{"compound": "rhenium aluminum silicide (ReAlSi)", "space_group": "I4mm, tetragonal", "method": "r2SCAN meta-GGA", "density ρ [g/cc]": 9.92, "cohesive energy [eV atom⁻¹]": 5.78}
{"compound": "Li2InGa2Ge2P", "space_group": "P3m1", "method": "vdW-DF3-opt2", "density ρ [g/cc]": 4.65, "E_hull (compound itself excluded from the hull) [meV/atom]": 45, "N(E_F) [per eV per atom]": 0.01}
{"compound": "CdP2", "space_group": "I4122", "lab value": "CdP2 (tetragonal): density 4.19 g/cm³", "method": "r2SCAN+rVV10", "density ρ [g/cc]": 4.38, "E_hull (compound itself excluded from the hull) [meV/atom]": 10, "cohesive energy [eV atom⁻¹]": 2.97}
{"compound": "thallium zinc oxide (TlZn₃O₄)", "space_group": "I4̄2m, tetragonal", "method": "r2SCAN meta-GGA", "density ρ [g/cc]": 7.16, "E_hull (compound itself excluded from the hull) [meV/atom]": 119, "cohesive energy [eV atom⁻¹]": 3.50, "N(E_F) [per eV per atom]": 0.28}
{"compound": "lanthanum zinc niobium nitride (LaZn₂NbN₄)", "space_group": "P3₁21, trigonal", "method": "r2SCAN meta-GGA", "density ρ [g/cc]": 6.30, "E_hull (compound itself excluded from the hull) [meV/atom]": -48, "cohesive energy [eV atom⁻¹]": 4.98}
{"compound": "silver palladium oxide (Ag₂Pd₃O₉)", "space_group": "Cmmm, orthorhombic", "method": "r2SCAN meta-GGA", "density ρ [g/cc]": 6.61, "E_hull (compound itself excluded from the hull) [meV/atom]": 151, "cohesive energy [eV atom⁻¹]": 3.34, "N(E_F) [per eV per atom]": 0.34}
{"compound": "barium indium oxide (Ba₈In₈O₁₉)", "space_group": "Cm, monoclinic", "method": "r2SCAN meta-GGA", "density ρ [g/cc]": 6.34, "E_hull (compound itself excluded from the hull) [meV/atom]": 15, "cohesive energy [eV atom⁻¹]": 4.84}
{"compound": "Cs8Rb2Hf5O2F30", "space_group": "P-1", "method": "r2SCAN+rVV10", "density ρ [g/cc]": 5.34, "E_hull (compound itself excluded from the hull) [meV/atom]": 113, "cohesive energy [eV atom⁻¹]": 5.05}
{"compound": "GeI₂Br₂", "space_group": "F4̄3m, cubic", "method": "r2SCAN+rVV10", "density ρ [g/cc]": 4.00, "E_hull (compound itself excluded from the hull) [meV/atom]": 41, "cohesive energy [eV atom⁻¹]": 2.43}
{"compound": "sodium silver oxide (Na₄Ag₂O)", "space_group": "I4/mmm, tetragonal", "method": "r2SCAN meta-GGA", "density ρ [g/cc]": 4.28, "E_hull (compound itself excluded from the hull) [meV/atom]": 134, "cohesive energy [eV atom⁻¹]": 2.32, "N(E_F) [per eV per atom]": 0.14}
{"compound": "ordered In₀.₅Al₀.₅P", "space_group": "Pmn2₁, orthorhombic", "method": "r2SCAN meta-GGA", "density ρ [g/cc]": 3.68, "E_hull (compound itself excluded from the hull) [meV/atom]": 9, "cohesive energy [eV atom⁻¹]": 3.74}
{"compound": "intermetallic Na₃Au₂", "space_group": "R3̄c, rhombohedral", "method": "r2SCAN meta-GGA", "density ρ [g/cc]": 6.64, "E_hull (compound itself excluded from the hull) [meV/atom]": 5, "cohesive energy [eV atom⁻¹]": 2.34, "N(E_F) [per eV per atom]": 0.27}